DFT results

AgTlO2 [R-3m, No. 166], gold-for-silver substitution (Au_Ag), 6.25% Au by v2-sregTM (remark: doubtful) → density of states within about 0.4 eV of the Fermi level 0.263 states/eV per atom